Compound & Space group & Method & Remark & ΔH_mix relative to FeC2N2S2 (C2/m) and FeC2N2Se2 (C2/m) [meV per atom] \\
\hline
FeC2N2SeS & Cm & OFR2 & not the ground state; doubtful: it includes the strain energy of another functional's geometry & -4.156 \\